First-principles data

| Compound | Symmetry | Method | Remark | Result |
|---|---|---|---|---|
| tetragonal ordered Sn₀.₈Ge₀.₂Te | I4 | r2SCAN + SOC | The undoped crystal's own electrons and holes change the coefficient by 10 μV/K or more up to 10¹⁹ per cm³ at 600 K and up to 10²⁰ at 900 K, and the second set's often at heavier doping and lower temperature too. Those values hang on the gap, and on giving electrons and holes the same relaxation time. r2SCAN usually makes a gap too narrow. HSE06 gives these bands a gap of 0.35 eV | S_undoped(300 K) with DOS scattering 177 μV/K; S_undoped(600 K) with DOS scattering 85 μV/K; S_undoped(900 K) with DOS scattering 66 μV/K |
| Ag6GeO4(SO4) | I41/amd | HSE06 + SOC | - | S_undoped(600 K) with DOS scattering -591 μV/K; S_undoped(900 K) with DOS scattering -433 μV/K |
| monoclinic Ba₂Mg₂P₃ | C2/m | r2SCAN + SOC | The undoped crystal's own electrons and holes change the coefficient by 10 μV/K or more up to 10¹⁸ per cm³ at 600 K and up to 10¹⁹ at 900 K, and the second set's often at heavier doping and lower temperature too. Those values, of which some even have their sign reversed, hang on the gap, and on giving electrons and holes the same relaxation time. r2SCAN usually makes a gap too narrow. HSE06 gives these bands a gap of 0.94 eV | S_undoped(300 K) with DOS scattering -245 μV/K; S_undoped(600 K) with DOS scattering -202 μV/K; S_undoped(900 K) with DOS scattering -174 μV/K |
| chalcopyrite MgSnSb₂ | - | r2SCAN + SOC | The undoped crystal's own electrons and holes change the coefficient by 10 μV/K or more up to 10¹⁹ per cm³ at 900 K, and the second set's often at heavier doping and lower temperature too. Those values hang on the gap, and on giving electrons and holes the same relaxation time. r2SCAN usually makes a gap too narrow. HSE06 gives these bands a gap of 0.85 eV | S_undoped(600 K) with DOS scattering -452 μV/K; S_undoped(900 K) with DOS scattering -231 μV/K |
| ZnGeAsP | R3m | r2SCAN + SOC | The undoped crystal's own electrons and holes change the coefficient by 10 μV/K or more up to 10²⁰ per cm³ at 300 K, up to 10²⁰ at 600 K and up to 10²⁰ at 900 K, and the second set's often at heavier doping and lower temperature too. Those values, of which some even have their sign reversed, hang on the overlap, and on giving electrons and holes the same relaxation time. r2SCAN can close a real gap. HSE06 gives these bands a gap of 0.04 eV | S_undoped(300 K) with DOS scattering -70 μV/K; S_undoped(600 K) with DOS scattering -78 μV/K; S_undoped(900 K) with DOS scattering -77 μV/K |
| monoclinic Ag₂In₂SeS₃ | C2 | r2SCAN + SOC | The undoped crystal's own electrons and holes change the coefficient by 10 μV/K or more up to 10¹⁹ per cm³ at 900 K, and the second set's often at heavier doping and lower temperature too. Those values hang on the gap, and on giving electrons and holes the same relaxation time. r2SCAN usually makes a gap too narrow. HSE06 gives these bands a gap of 1.36 eV | S_undoped(600 K) with DOS scattering -609 μV/K; S_undoped(900 K) with DOS scattering -394 μV/K |
| orthorhombic SiP₂ | Pbam | HSE06 + SOC | - | S_undoped(900 K) with DOS scattering -513 μV/K |
| Na2AuSb | Cmcm | r2SCAN + SOC | The undoped crystal's own electrons and holes change the coefficient by 10 μV/K or more up to 10¹⁹ per cm³ at 600 K and up to 10¹⁹ at 900 K, and the second set's often at heavier doping and lower temperature too. Those values, of which some even have their sign reversed, hang on the gap, and on giving electrons and holes the same relaxation time. r2SCAN usually makes a gap too narrow. HSE06 gives these bands a gap of 0.53 eV | S_undoped(300 K) with DOS scattering -542 μV/K; S_undoped(600 K) with DOS scattering -297 μV/K; S_undoped(900 K) with DOS scattering -215 μV/K |
| NdZnPO | R-3m | r2SCAN + SOC | - | S_undoped(900 K) with DOS scattering 528 μV/K |
| MgCu2-type BaPd₂ | - | r2SCAN + SOC | The undoped crystal's own electrons and holes change the coefficient by 10 μV/K or more up to 10²⁰ per cm³ at 300 K, up to 10²⁰ at 600 K and up to 10²¹ at 900 K, and the second set's often at heavier doping and lower temperature too. Those values, of which some even have their sign reversed, hang on the overlap, and on giving electrons and holes the same relaxation time. HSE06 gives these bands no gap | S_undoped(300 K) with DOS scattering 44 μV/K; S_undoped(600 K) with DOS scattering 76 μV/K; S_undoped(900 K) with DOS scattering 72 μV/K |
| trigonal LuCuS₂ | P3m1 | r2SCAN + SOC | - | S_undoped(900 K) with DOS scattering 188 μV/K |
| orthorhombic Ag₃VSe₂S₂ | Cmm2 | r2SCAN + SOC | The undoped crystal's own electrons and holes change the coefficient by 10 μV/K or more up to 10¹⁸ per cm³ at 600 K and up to 10¹⁹ at 900 K, and the second set's often at heavier doping and lower temperature too. Those values hang on the gap, and on giving electrons and holes the same relaxation time. r2SCAN usually makes a gap too narrow. HSE06 gives these bands a gap of 1.57 eV | S_undoped(600 K) with DOS scattering 650 μV/K; S_undoped(900 K) with DOS scattering 455 μV/K |